Calculated properties

When ordered Al0.5In0.5Sc in No. 47 is calculated with HSE06, the lowest optical phonon at the zone centre (negative if imaginary) is 131.1 cm⁻¹.
We ran LDA on CaNi2Ga in No. 194 and found that its volume is 17 Å³/atom.